Calculated properties

r2SCAN+rVV10 shifted to the HSE06 gap gives C9H9CuNO2S [P-1, triclinic] an index of refraction at 56° to the a-axis for a wavelength of 589 nm of 1.64, a n(589 nm) at 28° from c of 2.11 and an index of refraction at 37° to the a-axis for a wavelength of 589 nm of 2.57. r2SCAN+rVV10 shifted to the HSE06 gap gives K2PtS15 [Cc, monoclinic] a refractive index at 589 nm approximately along c* of 2.57, a refractive index at 589 nm for light polarized along b of 2.69 and an index of refraction at 9° to the a-axis for a wavelength of 589 nm of 2.70. r2SCAN shifted to the HSE06 gap gives Li6O6Re [P-1, triclinic] a refractive index at 589 nm in a direction 38° from the b axis of 1.17, a n(589 nm) at 47° from c of 1.18 and an index of refraction at 23° to the a-axis for a wavelength of 589 nm of 1.67. r2SCAN shifted to the HSE06 gap gives Hg2O6PbTe [R-3, rhombohedral] a n(E ⊥ c) at 589 nm of 2.59 and a refractive index nc at 589 nm of 2.36. r2SCAN+rVV10 shifted to the HSE06 gap predicts that Sc(NO3)2(OH)·3H2O [P-1] has a n(589 nm) at 38° from c of 1.45, a refractive index at 589 nm in a direction 37° from the b axis of 1.67 and an index of refraction at 32° to the a-axis for a wavelength of 589 nm of 1.73. r2SCAN shifted to the HSE06 gap+SOC gives Rb2US4 [I4/mmm] a n(E ⊥ c) at 589 nm of 2.55 and a refractive index nc at 589 nm of 2.81. r2SCAN shifted to the HSE06 gap+SOC predicts that BeTe2Zn [Pna2_1, orthorhombic] has an a-axis refractive index at 589 nm of 2.83, a refractive index at 589 nm for light polarized along b of 2.86 and a refractive index nc at 589 nm of 2.88. r2SCAN+rVV10 shifted to the HSE06 gap gives Rb2AuBr5 [I4mm] a n(E ⊥ c) at 589 nm of 1.34 and a refractive index nc at 589 nm of 1.91. r2SCAN+U shifted to the HSE06 gap gives monoclinic AsFeO4 an index of refraction at 17° to the a-axis for a wavelength of 589 nm of 1.94, a n(589 nm) at 41° from c of 1.95 and a refractive index at 589 nm for light polarized along b of 1.97. r2SCAN+rVV10 shifted to the HSE06 gap predicts that C11H10N2O2S2 [P-1] has an index of refraction at 31° to the a-axis for a wavelength of 589 nm of 1.59, a n(589 nm) at 30° from c of 2.09 and a refractive index at 589 nm in a direction 33° from the b axis of 2.38. r2SCAN+rVV10 shifted to the HSE06 gap gives Br3CaK [Cmcm, orthorhombic] an a-axis refractive index at 589 nm of 1.78, a refractive index at 589 nm for light polarized along b of 1.77 and a refractive index nc at 589 nm of 1.77. r2SCAN shifted to the HSE06 gap gives CuLu2RbSSe3 [Cmcm, orthorhombic] an a-axis refractive index at 589 nm of 2.72, a refractive index at 589 nm for light polarized along b of 2.60 and a refractive index nc at 589 nm of 2.69.